Simulation summary

1. SrZn2As2 (P-3m1): DFT-HSE06 calculated E_g^dir 1.11 eV, density ρ 5.40 g/cm³
2. RbKI2O4F4 (P2_1): r2SCAN+rVV10 calculated E_g^dir 4.07 eV